{"formula": "monoclinic HfO₂", "case": "defect pair of a barium-for-hafnium substitution and a barium-for-hafnium substitution, charge -1, spin 1/2, about C1 symmetry, nucleus: Hf with 7 O at 2.01 to 2.28 Å, 2.01 Å from the atom with the most spin", "xc": "DD-PBE0 on HSE06 geometries", "remark": "this charge is never the stable one", "spin density integrated over the atom's Voronoi cell [electrons]": -0.018}
{"formula": "4H-SiC", "sg": "P63mc", "case": "As on Si's site next to Be on Si's site, 4H polytype, charge 0, spin 1/2, on the hexagonal site of Si and the quasi-cubic site of Si, about C1 symmetry, nucleus: Si with 4 C at 1.86 to 1.90 Å, 1.86 Å from the atom with the most spin, the 3rd highest in isotropic coupling's size of 3 such", "xc": "HSE06", "spin density integrated over the atom's Voronoi cell [electrons]": 0.004, "s-orbital spin population in the atom's PAW sphere [electrons]": -0.003, "local p-channel spin population (PAW-sphere projection) [electrons]": -0.007, "atomic d spin population ρ_d (PAW sphere) [electrons]": 0.009}